RPBE ΔSCF on r2SCAN+rVV10 geometries predicts that a surface Ru atom (bonded to H and 9 Ru, and to Si of the adsorbate; 0.1 Å above the adsorbate-free surface's top heavy atom; one of 2 alike) beside reacted SiH3(NEt2) (split into C4H10NSi (on Ru) and 3 × H (on Ru)) on Ru(0001) (clean surface) (surface concentration Γ = 0.99 nm⁻²) (remark: its lab check passed, but had no case like this; other products may be lower) has a Ru 3d5/2 binding energy (referenced to the Fermi level, calibrated to one measured line) of 279.64 eV and a Ru 3d5/2 chemical shift referenced to the substrate's own Ru 3d5/2 line of -0.35 eV.